DFT results

[DD-RSH-CAM] cristobalite-like germanium diselenide [I-42d, tetragonal], interstitial Ta (remark: a lower state may be missing; a charge may not be stable; this method missed its lab check on levels): no-phonon line energy for electron trapping by the defect in charge state +2 = 1.48 eV, lattice reorganization energy λ (e⁻ capture, initial q = +2) = 0.19 eV, photoluminescence peak energy for radiative recombination of a conduction-band electron with the defect in charge state +2 = 1.29 eV, full width at half maximum of the emission band at room temperature for electron capture at charge +2 = 0.24 eV
[DFT-HSE06] MgZnSe2 [P-4m2, tetragonal], Cu at the Zn position, an ordered alloy (remark: this method missed its lab check on levels): no-phonon line energy for electron trapping by the defect in charge state 0 = 1.93 eV, lattice reorganization energy λ (e⁻ capture, initial q = 0) = 0.26 eV, mean phonon energy E_ph for capture of an electron by the 0 charge state = 31 meV, HR factor S, lower limit (e⁻ capture, charge state 0) = 8.3, classical CC-diagram barrier to nonradiative electron trapping by a defect of charge 0 = 2.70 eV, photoluminescence peak energy for radiative recombination of a conduction-band electron with the defect in charge state 0 = 1.67 eV